DFT results

| Crystal | Space group | Functional | Mean atomic volume [Å3/atom] |
|---|---|---|---|
| HgZn3S4 | P3m1 | MACE-MPA-0 (machine-learned potential) | 21.8 |